Computed values

crystal  space group  method  result
Mn6Pt5Cu  Pmmm  DFT (PBE)  near-Fermi-level density of states (DOS, window half-width ≈ 0.4 eV) 0.558 states/eV per atom; spin polarization near the Fermi level -22.07 %; maximum spin magnetic moment on a single atom 3.824 Bohr magnetons
HfTi2MoSi8  Pm  r2SCAN meta-GGA  near-Fermi-level density of states (DOS, window half-width ≈ 0.4 eV) 0.401 states/eV per atom